Computed values

Formula & Symmetry & Functional & Real part of the dielectric function at 633 nm & Imaginary part of the dielectric function at 633 nm \\
\hline
Zr4CuGe & I422 & DFT-r2SCAN & -2.8 & 16 \\